Relaxed structures from a DFT study of these cases:
- H2 adsorbed on amorphous TiO2 with 4.1 OH per nm², carrying the product of O-H* + MoCp2H2 → O-MoH(C5H5)2* + H2
- the reaction MoH(C5H5)2* + H2 → MoH2(C5H5)2* + H* (with that H on an atom that held the fragment, and then MoC10H12 leaves to the gas) on amorphous TiO2 with 4.1 OH per nm², carrying the product of O-H* + MoCp2H2 → O-MoH(C5H5)2* + H2
- the reaction MoH(C5H5)2* + H2 → MoH2(C5H5)* + CpH on amorphous TiO2 with 4.1 OH per nm², carrying the product of O-H* + MoCp2H2 → O-MoH(C5H5)2* + H2

They can include metastable forms and reference structures, such as a clean host or a free molecule. Learned potentials proposed many of the starting structures, and made any amorphous part.

A slab (C10H18MoO75Ti36), relaxed in r2SCAN+rVV10 with the first 47 atoms held:
140
Lattice="13 0 0 -6.5 11.2583 0 0 0 30" pbc="T T F"
O 7.145 3.862 6
O -3.152 5.491 6.403
O 4.19 3.112 6.476
O 3.922 0.177 6.751
Ti 8.773 4.061 6.781
O -2.293 8.465 6.923
O 9.6 2.466 7.042
Ti 5.65 3.967 7.07
Ti -2.344 6.75 7.476
Ti 3.905 1.723 7.724
O 5.365 5.664 7.66
Ti -2.189 10.043 7.885
O -0.652 6.258 7.987
Ti 9.406 1.253 8.396
O 8.118 4.448 8.43
O 4.618 8.38 8.356
O 4.009 11.092 8.418
O 5.609 2.754 8.466
O 7.615 0.843 8.588
O 2.293 1.978 8.579
O -0.467 9.516 8.633
O -3.709 9.711 8.83
Ti 5.281 6.845 9.042
O 4.681 0.531 9.054
O -3.212 6.684 9.059
O 7.301 7.459 9.077
O 1.489 4.777 9.332
O 6.505 10.214 9.358
Ti 4.756 9.804 9.48
Ti 6.247 1.338 9.596
Ti 8.244 5.801 9.605
Ti 0.102 5.889 9.558
Ti -5.104 9.102 9.731
O 9.808 2.031 9.946
O 3.756 6.204 9.909
Ti 1.299 1.832 10.098
Ti 0.307 9.35 10.187
O 2.165 9.78 10.227
O -0.526 1.768 10.281
O 6.402 5.481 10.282
O 0.693 7.411 10.531
Ti 2.87 4.807 10.566
O -1.097 5.112 10.661
O 4.293 3.589 10.766
O 5.373 8.192 10.752
O -0.17 11.157 10.923
O 1.778 0.325 10.963
O 6.769 2.575 11.071
Ti 10.993 1.412 11.2
O 8.901 5.038 11.155
O 4.373 10.725 11.249
O 1.802 3.081 11.344
O -1.386 8.982 11.274
O -4.396 8.742 11.429
Ti 5.795 4.279 11.453
Ti -2.451 4.941 11.832
Ti 2.689 10.118 11.96
O 10.698 3.041 12.147
O 1.956 5.518 12.101
O 8.764 0.698 12.17
Ti 1.503 7.294 12.297
Ti -2.846 8.563 12.327
O 4.666 5.609 12.363
Ti 5.066 7.546 12.388
O 3.12 8.139 12.372
O 0.932 9.352 12.433
O -2.435 6.757 12.516
Ti 7.427 1.802 12.65
Ti -0.751 10.397 12.619
Ti 2.15 0.077 12.718
O -2.709 10.585 12.742
O 6.791 6.957 12.961
O 11.935 1.179 13.118
Ti 1.878 3.386 13.216
O 6.304 3.914 13.324
O 6.216 0.731 13.465
O 2.2 1.638 13.576
O 5.473 8.965 13.552
O -5.571 10.321 13.607
O -2.171 4.75 13.772
O 0.473 6.887 13.84
Ti -1.44 2.964 13.859
H 0.211 5.957 13.934
O 0.279 3.654 13.978
O -3.774 8.154 14.05
Ti 7.303 8.311 13.995
O -1.166 9.145 13.969
O 8.323 2.585 14.094
O 3.519 10.508 14.071
Ti 5.53 10.871 14.14
O 3.246 4.025 14.239
Ti 4.76 4.972 14.186
Ti -2.907 6.413 14.419
O 4.332 6.695 14.669
H 7.04 0.306 14.997
Ti 7.464 4.152 15.032
O 8.548 5.57 14.987
O 10.705 2.436 15.329
Ti -0.378 8.276 15.321
O 1.397 8.808 15.417
H -4.527 10.06 15.404
O 7.818 0.292 15.584
O -1.63 6.843 15.558
Ti 2.706 10.023 15.623
O 12.52 0.078 15.739
Ti 8.998 1.833 15.734
O 5.868 4.689 15.684
O 6.782 7.971 15.687
H 3.668 0.767 15.868
H 1.431 1.712 15.977
Ti 5.032 7.578 16.116
O 4.032 9.033 16.432
C -4.277 10.412 16.382
O 8.125 3.153 16.509
C 3.124 0.215 16.619
H 0.082 3.675 16.594
O 9.83 0.331 16.779
H 10.804 0.263 16.782
O -0.915 9.165 16.822
H -1.823 9.073 17.129
Mo 0.957 0.823 17.299
H 11.112 2.119 17.439
C 0.123 3.002 17.434
H 5.378 5.684 17.454
O 4.982 6.556 17.607
C -4.808 9.932 17.622
H 7.544 9.082 17.751
C -0.929 2.191 17.908
C 3.14 0.445 18.01
C 1.245 2.799 18.294
H 2.179 3.336 18.25
H 3.713 1.206 18.517
C -4.235 10.754 18.626
C -0.512 1.455 19.03
H 4.748 9.424 18.987
C 0.841 1.848 19.288
H 11.885 0.769 19.602
H 5.022 9.348 19.674
H -4.415 10.662 19.685
H 1.437 1.532 20.127

A slab (C10H18MoO75Ti36), relaxed in r2SCAN+rVV10 with the first 47 atoms held:
140
Lattice="13 0 0 -6.5 11.2583 0 0 0 30" pbc="T T F"
O 7.145 3.862 6
O -3.152 5.491 6.403
O 4.19 3.112 6.476
O 3.922 0.177 6.751
Ti 8.773 4.061 6.781
O -2.293 8.465 6.923
O 9.6 2.466 7.042
Ti 5.65 3.967 7.07
Ti -2.344 6.75 7.476
Ti 3.905 1.723 7.724
O 5.365 5.664 7.66
Ti -2.189 10.043 7.885
O -0.652 6.258 7.987
Ti 9.406 1.253 8.396
O 8.118 4.448 8.43
O 4.618 8.38 8.356
O 4.009 11.092 8.418
O 5.609 2.754 8.466
O 7.615 0.843 8.588
O 2.293 1.978 8.579
O -0.467 9.516 8.633
O -3.709 9.711 8.83
Ti 5.281 6.845 9.042
O 4.681 0.531 9.054
O -3.212 6.684 9.059
O 7.301 7.459 9.077
O 1.489 4.777 9.332
O 6.505 10.214 9.358
Ti 4.756 9.804 9.48
Ti 6.247 1.338 9.596
Ti 8.244 5.801 9.605
Ti 0.102 5.889 9.558
Ti -5.104 9.102 9.731
O 9.808 2.031 9.946
O 3.756 6.204 9.909
Ti 1.299 1.832 10.098
Ti 0.307 9.35 10.187
O 2.165 9.78 10.227
O -0.526 1.768 10.281
O 6.402 5.481 10.282
O 0.693 7.411 10.531
Ti 2.87 4.807 10.566
O -1.097 5.112 10.661
O 4.293 3.589 10.766
O 5.373 8.192 10.752
O -0.17 11.157 10.923
O 1.778 0.325 10.963
O 6.768 2.575 11.072
Ti 10.993 1.413 11.202
O 8.902 5.036 11.154
O 1.804 3.077 11.347
O -1.388 8.984 11.269
O 4.375 10.725 11.251
O -4.39 8.739 11.424
Ti 5.795 4.279 11.454
Ti -2.451 4.941 11.833
Ti 2.688 10.118 11.961
O 10.705 3.042 12.149
O 1.955 5.517 12.101
O 8.762 0.699 12.168
Ti 1.499 7.292 12.299
Ti -2.841 8.561 12.328
O 4.662 5.607 12.368
Ti 5.061 7.541 12.384
O 3.118 8.136 12.372
O 0.93 9.356 12.433
O -2.436 6.755 12.517
Ti -0.753 10.401 12.616
Ti 2.143 0.073 12.713
Ti 7.427 1.803 12.651
O -2.712 10.592 12.742
O 6.787 6.95 12.961
O 11.93 1.179 13.126
Ti 1.871 3.377 13.22
O 6.308 3.916 13.324
O 6.214 0.732 13.464
O 2.158 1.625 13.593
O 5.46 8.947 13.566
O -5.588 10.301 13.567
O -2.181 4.749 13.774
O 0.466 6.887 13.836
Ti -1.438 2.967 13.866
H 0.214 5.954 13.941
O 0.275 3.664 13.98
O -3.78 8.151 14.048
Ti 7.298 8.301 13.996
O -1.181 9.132 13.95
O 8.326 2.584 14.096
O 3.516 10.498 14.061
Ti 5.533 10.856 14.131
O 3.257 3.997 14.227
Ti 4.759 4.965 14.191
Ti -2.912 6.412 14.42
O 4.327 6.681 14.688
H 7.024 0.308 15.017
Ti 7.464 4.152 15.033
O 8.543 5.575 14.996
O 10.704 2.443 15.339
Ti -0.396 8.284 15.318
H -4.432 10.125 15.276
O 1.381 8.806 15.415
O 7.813 0.291 15.588
O -1.638 6.847 15.562
Ti 2.697 10.017 15.611
O 12.547 0.036 15.729
H 3.432 1.093 15.663
Ti 8.994 1.834 15.736
O 5.868 4.679 15.687
O 6.787 7.972 15.693
Ti 5.034 7.585 16.119
C -4.149 10.498 16.237
H 1.269 1.901 16.338
C 3.063 0.437 16.436
O 4.017 9.029 16.428
O 8.121 3.153 16.511
O 9.84 0.325 16.749
H 10.812 0.26 16.712
O -0.939 9.206 16.795
H 2.878 3.905 17.106
H -1.864 9.189 17.064
H 11.373 2.161 17.194
Mo 0.923 0.668 17.413
H 3.112 4.497 17.495
H 5.383 5.688 17.454
C -4.484 9.902 17.484
O 4.987 6.559 17.611
H -4.972 8.95 17.619
C 3.163 0.642 17.834
H 0.422 3.683 17.776
C -0.921 1.928 17.968
H 3.681 1.458 18.311
C 0.187 2.748 18.257
C -3.969 10.788 18.483
C 12.11 0.759 18.802
H 4.857 11.249 18.872
C 0.954 2.098 19.245
H -3.988 10.618 19.546
C 0.289 0.879 19.586
H 1.873 2.465 19.674
H 0.605 0.182 20.345

A slab (C10H16MoO75Ti36), relaxed in r2SCAN+rVV10 with the first 47 atoms held:
138
Lattice="13 0 0 -6.5 11.2583 0 0 0 30" pbc="T T F"
O 7.145 3.862 6
O -3.152 5.491 6.403
O 4.19 3.112 6.476
O 3.922 0.177 6.751
Ti 8.773 4.061 6.781
O -2.293 8.465 6.923
O 9.6 2.466 7.042
Ti 5.65 3.967 7.07
Ti -2.344 6.75 7.476
Ti 3.905 1.723 7.724
O 5.365 5.664 7.66
Ti -2.189 10.043 7.885
O -0.652 6.258 7.987
Ti 9.406 1.253 8.396
O 8.118 4.448 8.43
O 4.618 8.38 8.356
O 4.009 11.092 8.418
O 5.609 2.754 8.466
O 7.615 0.843 8.588
O 2.293 1.978 8.579
O -0.467 9.516 8.633
O -3.709 9.711 8.83
Ti 5.281 6.845 9.042
O 4.681 0.531 9.054
O -3.212 6.684 9.059
O 7.301 7.459 9.077
O 1.489 4.777 9.332
O 6.505 10.214 9.358
Ti 4.756 9.804 9.48
Ti 6.247 1.338 9.596
Ti 8.244 5.801 9.605
Ti 0.102 5.889 9.558
Ti -5.104 9.102 9.731
O 9.808 2.031 9.946
O 3.756 6.204 9.909
Ti 1.299 1.832 10.098
Ti 0.307 9.35 10.187
O 2.165 9.78 10.227
O -0.526 1.768 10.281
O 6.402 5.481 10.282
O 0.693 7.411 10.531
Ti 2.87 4.807 10.566
O -1.097 5.112 10.661
O 4.293 3.589 10.766
O 5.373 8.192 10.752
O -0.17 11.157 10.923
O 1.778 0.325 10.963
O 6.772 2.575 11.072
Ti 10.992 1.409 11.197
O 8.898 5.043 11.158
O 4.372 10.724 11.248
O -1.385 8.985 11.273
O 1.809 3.074 11.351
O -4.389 8.736 11.425
Ti 5.797 4.277 11.452
Ti -2.454 4.946 11.831
Ti 2.686 10.122 11.961
O 10.684 3.043 12.138
O 1.954 5.52 12.098
O 8.764 0.703 12.171
Ti 1.503 7.295 12.297
Ti -2.84 8.566 12.328
O 4.665 5.603 12.366
Ti 5.062 7.543 12.384
O 3.12 8.139 12.373
O 0.931 9.356 12.432
O -2.428 6.759 12.519
Ti -0.749 10.406 12.618
Ti 2.15 0.087 12.722
Ti 7.435 1.816 12.659
O -2.708 10.598 12.74
O 6.789 6.952 12.95
O 11.928 1.182 13.102
Ti 1.871 3.378 13.219
O 6.31 3.909 13.323
O 6.225 0.738 13.465
O 5.475 8.965 13.543
O 2.163 1.635 13.619
O -5.559 10.31 13.592
Ti -1.46 2.962 13.846
O -2.194 4.745 13.772
O 0.477 6.888 13.843
H 0.211 5.959 13.936
O 0.258 3.662 13.951
O -3.775 8.153 14.048
Ti 7.302 8.305 13.98
O -1.171 9.145 13.96
O 8.338 2.591 14.106
O 3.525 10.514 14.07
Ti 5.539 10.873 14.124
O 3.238 4.022 14.246
Ti 4.759 4.965 14.189
Ti -2.911 6.416 14.42
O 4.336 6.687 14.673
H 7.057 0.324 14.991
Ti 7.471 4.151 15.039
O 8.54 5.579 14.995
O 10.725 2.427 15.341
Ti -0.375 8.282 15.314
O 1.398 8.822 15.408
H -4.47 9.938 15.437
O 7.831 0.307 15.582
O -1.631 6.849 15.552
Ti 2.712 10.033 15.623
O 12.574 0.106 15.694
O 5.864 4.671 15.685
O 6.782 7.965 15.674
Ti 9.018 1.841 15.754
H 3.449 0.842 15.922
Ti 5.035 7.584 16.115
H -0.019 3.292 16.162
O 4.04 9.041 16.423
C -4.277 10.318 16.417
O 8.141 3.166 16.519
C 2.957 0.229 16.662
O 9.817 0.329 16.806
O -0.909 9.171 16.815
H 10.784 0.252 16.892
C 0.132 2.87 17.138
H -1.816 9.09 17.126
H 5.395 5.689 17.447
Mo 0.78 0.65 17.468
H 2.263 3.338 17.505
O 4.996 6.558 17.606
C -4.782 9.796 17.631
H 11.145 2.008 17.712
H 7.63 8.9 17.729
C -0.822 2.17 17.948
C 1.332 2.921 17.861
C 2.945 0.428 18.078
H 6.133 10.874 18.115
H 3.482 1.205 18.594
C -4.336 10.652 18.688
C 1.127 2.294 19.124
C -0.201 1.83 19.187
H -4.487 10.491 19.743
H 1.868 2.172 19.898
H -0.669 1.332 20.019

A slab (C5H12MoO75Ti36), relaxed in r2SCAN+rVV10 with the first 47 atoms held:
129
Lattice="13 0 0 -6.5 11.2583 0 0 0 30" pbc="T T F"
O 7.145 3.862 6
O -3.152 5.491 6.403
O 4.19 3.112 6.476
O 3.922 0.177 6.751
Ti 8.773 4.061 6.781
O -2.293 8.465 6.923
O 9.6 2.466 7.042
Ti 5.65 3.967 7.07
Ti -2.344 6.75 7.476
Ti 3.905 1.723 7.724
O 5.365 5.664 7.66
Ti -2.189 10.043 7.885
O -0.652 6.258 7.987
Ti 9.406 1.253 8.396
O 8.118 4.448 8.43
O 4.618 8.38 8.356
O 4.009 11.092 8.418
O 5.609 2.754 8.466
O 7.615 0.843 8.588
O 2.293 1.978 8.579
O -0.467 9.516 8.633
O -3.709 9.711 8.83
Ti 5.281 6.845 9.042
O 4.681 0.531 9.054
O -3.212 6.684 9.059
O 7.301 7.459 9.077
O 1.489 4.777 9.332
O 6.505 10.214 9.358
Ti 4.756 9.804 9.48
Ti 6.247 1.338 9.596
Ti 8.244 5.801 9.605
Ti 0.102 5.889 9.558
Ti -5.104 9.102 9.731
O 9.808 2.031 9.946
O 3.756 6.204 9.909
Ti 1.299 1.832 10.098
Ti 0.307 9.35 10.187
O 2.165 9.78 10.227
O -0.526 1.768 10.281
O 6.402 5.481 10.282
O 0.693 7.411 10.531
Ti 2.87 4.807 10.566
O -1.097 5.112 10.661
O 4.293 3.589 10.766
O 5.373 8.192 10.752
O -0.17 11.157 10.923
O 1.778 0.325 10.963
O 6.773 2.573 11.076
Ti 10.995 1.44 11.199
O 8.897 5.044 11.155
O 1.8 3.092 11.331
O -1.384 8.983 11.286
O 4.389 10.736 11.295
Ti 5.807 4.261 11.452
O -4.434 8.764 11.452
Ti -2.453 4.948 11.829
Ti 2.646 10.143 11.961
O 1.971 5.504 12.115
O 8.746 0.727 12.155
O 10.674 3.063 12.158
Ti 1.522 7.302 12.296
Ti -2.857 8.577 12.311
O 4.693 5.585 12.387
Ti 5.108 7.492 12.358
O 3.138 8.114 12.365
O 0.927 9.338 12.424
O -2.44 6.768 12.502
Ti -0.751 10.42 12.628
Ti 2.175 0.142 12.748
Ti 7.44 1.858 12.692
O -2.699 10.607 12.719
O 11.969 1.245 13.043
O 6.814 6.975 13.036
Ti 1.915 3.471 13.204
O 6.355 3.896 13.322
O 5.562 9.02 13.337
O 6.239 0.753 13.467
O 2.307 1.721 13.538
O -2.167 4.762 13.78
O 0.486 6.886 13.846
O -5.477 10.427 13.813
Ti 5.302 10.807 13.808
Ti -1.412 2.991 13.869
H 0.225 5.955 13.941
O 0.305 3.679 13.952
O -3.757 8.173 14.028
Ti 7.347 8.412 13.994
O -1.147 9.218 14.028
O 3.417 10.431 13.953
O 8.382 2.589 14.145
Ti 4.821 4.988 14.225
O 3.264 4.117 14.265
Ti -2.905 6.417 14.405
O 4.498 6.744 14.715
H 7.107 0.351 14.997
O 8.548 5.617 15.02
Ti 7.526 4.145 15.068
Ti -0.333 8.269 15.314
O 1.442 8.84 15.311
H -2.733 11.066 15.344
O 10.801 2.408 15.356
O -1.652 6.891 15.542
O 5.591 10.922 15.494
O 7.881 0.325 15.587
Ti 2.709 10.03 15.632
O 5.907 4.615 15.707
O 6.752 8.324 15.723
Ti 9.091 1.858 15.811
H 0.88 1.065 16.128
Ti 5.069 7.653 16.205
H -3.449 8.631 16.22
Mo -5.569 10.656 16.246
C -3.288 10.856 16.246
O 3.885 8.948 16.524
O 8.221 3.203 16.55
C -3.678 9.563 16.701
O 9.828 0.339 16.839
O -0.662 9.081 16.898
H 10.791 0.289 16.952
H 2.866 1.623 17.088
C 2.734 0.557 17.167
H -1.518 9.108 17.337
H 5.535 5.68 17.446
O 5.189 6.568 17.63
H 6.456 10.877 17.581
C -4.43 9.731 17.907
C -4.472 11.134 18.189
H -4.863 8.948 18.507
H 1.548 0.337 19.035

A slab (C5H12MoO75Ti36), relaxed in r2SCAN+rVV10 with the first 47 atoms held:
129
Lattice="13 0 0 -6.5 11.2583 0 0 0 30" pbc="T T F"
O 7.145 3.862 6
O -3.152 5.491 6.403
O 4.19 3.112 6.476
O 3.922 0.177 6.751
Ti 8.773 4.061 6.781
O -2.293 8.465 6.923
O 9.6 2.466 7.042
Ti 5.65 3.967 7.07
Ti -2.344 6.75 7.476
Ti 3.905 1.723 7.724
O 5.365 5.664 7.66
Ti -2.189 10.043 7.885
O -0.652 6.258 7.987
Ti 9.406 1.253 8.396
O 8.118 4.448 8.43
O 4.618 8.38 8.356
O 4.009 11.092 8.418
O 5.609 2.754 8.466
O 7.615 0.843 8.588
O 2.293 1.978 8.579
O -0.467 9.516 8.633
O -3.709 9.711 8.83
Ti 5.281 6.845 9.042
O 4.681 0.531 9.054
O -3.212 6.684 9.059
O 7.301 7.459 9.077
O 1.489 4.777 9.332
O 6.505 10.214 9.358
Ti 4.756 9.804 9.48
Ti 6.247 1.338 9.596
Ti 8.244 5.801 9.605
Ti 0.102 5.889 9.558
Ti -5.104 9.102 9.731
O 9.808 2.031 9.946
O 3.756 6.204 9.909
Ti 1.299 1.832 10.098
Ti 0.307 9.35 10.187
O 2.165 9.78 10.227
O -0.526 1.768 10.281
O 6.402 5.481 10.282
O 0.693 7.411 10.531
Ti 2.87 4.807 10.566
O -1.097 5.112 10.661
O 4.293 3.589 10.766
O 5.373 8.192 10.752
O -0.17 11.157 10.923
O 1.778 0.325 10.963
O 6.776 2.566 11.079
Ti 10.992 1.431 11.204
O 8.899 5.037 11.153
O -1.387 8.98 11.263
O 4.383 10.728 11.285
O 1.811 3.075 11.351
O -4.386 8.736 11.43
Ti 5.809 4.259 11.452
Ti -2.459 4.95 11.837
Ti 2.656 10.133 11.964
O 10.693 3.061 12.144
O 1.955 5.515 12.098
O 8.755 0.72 12.165
Ti 1.494 7.291 12.302
Ti 5.066 7.478 12.34
Ti -2.82 8.576 12.33
O 4.686 5.563 12.402
O 3.111 8.107 12.368
O 0.92 9.352 12.426
O -2.445 6.759 12.533
Ti -0.751 10.436 12.617
Ti 2.163 0.133 12.724
Ti 7.454 1.86 12.699
O -2.693 10.633 12.712
O 6.815 6.98 12.94
O 11.908 1.211 13.093
Ti 1.869 3.419 13.223
O 6.373 3.885 13.318
O 5.449 8.964 13.382
O 6.257 0.748 13.474
O -5.586 10.36 13.523
O 2.153 1.677 13.629
O -2.277 4.731 13.8
Ti -1.456 2.989 13.882
O 0.243 3.713 13.934
O 0.466 6.87 13.86
Ti 7.327 8.398 13.891
O -1.214 9.142 13.936
Ti 5.371 10.773 13.877
H 0.222 5.935 13.961
O 3.449 10.45 14.01
O -3.787 8.182 14.056
O 8.401 2.575 14.161
O 3.239 4.073 14.238
Ti 4.81 4.931 14.235
Ti -2.968 6.417 14.427
O 4.533 6.662 14.777
H 7.098 0.373 15.022
Ti 7.522 4.114 15.087
O 8.476 5.634 15.058
Ti -0.411 8.26 15.28
O 1.334 8.89 15.305
O 10.821 2.387 15.399
O -1.685 6.849 15.547
O 7.867 0.339 15.618
O 6.726 8.262 15.612
Ti 2.667 10.018 15.636
O 5.762 10.847 15.581
O 5.877 4.482 15.719
Ti 9.107 1.842 15.834
H -3.411 9.757 16.12
Ti 5.069 7.615 16.26
O 3.794 8.863 16.486
O 8.251 3.196 16.57
O -0.858 9.092 16.833
O 9.818 0.3 16.855
C -3.969 9.783 17.045
Mo 6.864 10.059 16.997
H 10.762 0.267 17.078
H 5.498 5.548 17.328
H 8.537 7.624 17.414
H -1.642 8.886 17.35
H 2.441 0.713 17.574
O 5.222 6.439 17.609
H 12.735 0.177 17.761
C -4.485 8.647 17.757
C -4.307 10.95 17.817
H 5.821 9.165 17.967
C -5.115 9.103 18.931
C -5.028 10.512 18.972
H 7.361 8.481 19.639
H -5.438 11.149 19.737

A slab (H6O75Ti36), relaxed in r2SCAN+rVV10 with the first 47 atoms held:
117
Lattice="13 0 0 -6.5 11.2583 0 0 0 30" pbc="T T F"
O 7.145 3.862 6
O -3.152 5.491 6.403
O 4.19 3.112 6.476
O 3.922 0.177 6.751
Ti 8.773 4.061 6.781
O -2.293 8.465 6.923
O 9.6 2.466 7.042
Ti 5.65 3.967 7.07
Ti -2.344 6.75 7.476
Ti 3.905 1.723 7.724
O 5.365 5.664 7.66
Ti -2.189 10.043 7.885
O -0.652 6.258 7.987
Ti 9.406 1.253 8.396
O 8.118 4.448 8.43
O 4.618 8.38 8.356
O 4.009 11.092 8.418
O 5.609 2.754 8.466
O 7.615 0.843 8.588
O 2.293 1.978 8.579
O -0.467 9.516 8.633
O -3.709 9.711 8.83
Ti 5.281 6.845 9.042
O 4.681 0.531 9.054
O -3.212 6.684 9.059
O 7.301 7.459 9.077
O 1.489 4.777 9.332
O 6.505 10.214 9.358
Ti 4.756 9.804 9.48
Ti 6.247 1.338 9.596
Ti 8.244 5.801 9.605
Ti 0.102 5.889 9.558
Ti -5.104 9.102 9.731
O 9.808 2.031 9.946
O 3.756 6.204 9.909
Ti 1.299 1.832 10.098
Ti 0.307 9.35 10.187
O 2.165 9.78 10.227
O -0.526 1.768 10.281
O 6.402 5.481 10.282
O 0.693 7.411 10.531
Ti 2.87 4.807 10.566
O -1.097 5.112 10.661
O 4.293 3.589 10.766
O 5.373 8.192 10.752
O -0.17 11.157 10.923
O 1.778 0.325 10.963
O 6.782 2.569 11.073
Ti 10.988 1.425 11.197
O 8.903 5.039 11.155
O 1.808 3.08 11.344
O -1.387 8.982 11.263
O 4.386 10.726 11.274
Ti 5.808 4.258 11.444
O -4.387 8.755 11.431
Ti -2.453 4.951 11.838
Ti 2.661 10.129 11.96
O 10.703 3.055 12.148
O 1.959 5.52 12.098
O 8.766 0.723 12.162
Ti 1.507 7.296 12.298
Ti -2.827 8.579 12.327
O 4.685 5.587 12.363
Ti 5.07 7.502 12.361
O 3.122 8.131 12.358
O 0.929 9.358 12.428
O -2.441 6.764 12.529
Ti -0.753 10.432 12.618
Ti 2.146 0.087 12.731
Ti 7.455 1.848 12.684
O -2.699 10.619 12.718
O 6.795 6.987 12.993
O 11.912 1.182 13.09
Ti 1.871 3.39 13.216
O 6.337 3.895 13.316
O 6.251 0.748 13.466
O 5.454 8.986 13.452
O 2.155 1.644 13.594
O -5.587 10.34 13.62
O -2.222 4.747 13.794
Ti -1.457 3 13.883
O 0.258 3.676 13.949
O 0.492 6.896 13.857
O -1.185 9.141 13.933
Ti 5.405 10.8 13.917
H 0.253 5.962 13.975
Ti 7.323 8.365 14.005
O 3.472 10.485 14.02
O 8.38 2.606 14.131
O -3.779 8.181 14.061
O 3.253 4.031 14.216
Ti 4.781 4.955 14.191
Ti -2.927 6.437 14.429
O 4.381 6.697 14.655
H 7.069 0.371 15.02
O 8.524 5.622 15.01
Ti 7.494 4.162 15.056
Ti -0.394 8.292 15.303
O 10.782 2.404 15.38
O 1.379 8.871 15.386
O -1.636 6.863 15.549
O 7.855 0.345 15.594
Ti 2.691 10.046 15.638
O 5.878 4.668 15.679
O 6.726 8.145 15.694
O 5.777 11.101 15.664
Ti 9.056 1.871 15.804
Ti 5.016 7.568 16.14
H 6.266 10.404 16.126
O 3.966 8.99 16.434
O 8.174 3.211 16.538
O 9.818 0.346 16.825
O -0.898 9.177 16.801
H 10.789 0.328 16.866
H -1.734 9.039 17.253
H 5.36 5.654 17.533
O 4.999 6.548 17.617
